DFT results

When deposition of rhodium on Rh(111) by thermal ALD cycles of cyclopentadienyl(1,5-cyclooctadiene)rhodium/CH3CH2I/H2 (doses: 10 Pa for 2 s then 100 Pa for 10 s then 100 Pa for 10 s, with 5 s purges, cod: 1,5-cyclooctadiene) is calculated with a mean-field microkinetic model on optB88-vdW//rev-vdW-DF2 (worse than guessing on published processes) (remark: this model missed its lab check; the model has no sink for the precursor's carbon, so any that stays limits growth; self-limited growth), the net Rh atom uptake per ALD cycle at 400 °C is 1.4 atoms/nm².
We ran a mean-field microkinetic model on RPBE//rev-vdW-DF2 (worse than guessing on published processes) on the Rh(CH2CHCH2)(CO)2/SiH2I2 thermal ALD process for RhSi on Si-terminated RhSi(011) (MnP type, b < a < c setting) (doses: 10 Pa for 2 s then 100 Pa for 10 s, with 5 s purges) (remark: this model missed its lab check; growth from the precursor alone may be false; the model has no sink for the precursor's carbon, so any that stays limits growth; unlimited, CVD-like growth from an endless supply of gas, off the film's composition, with solid C favoured) and found that its net Rh atom uptake per ALD cycle at 300 °C is 8.2 atoms/nm², its net Si atom uptake per ALD cycle at 300 °C is 0.18 atoms/nm², its net Rh atom uptake per ALD cycle at 400 °C is 310 atoms/nm² and its net Si atom uptake per ALD cycle at 400 °C is 1.4 atoms/nm².